First-principles data

Q: What does DFT-PBEsol give for the (110) Ta<sub>2</sub>RuNiSn<sub>2</sub> surface (space group #122) (film thickness 6.4 Å)?
A: The specific surface energy is 2.23 J m⁻².

Task: estimate the MACE-MPA-0 (machine-learned potential) result for the (110) Ca<sub>3</sub>Mg<sub>4</sub>La surface (space group #123) (film thickness 13.8 Å).
Answer: specific surface energy 0.56 J m⁻²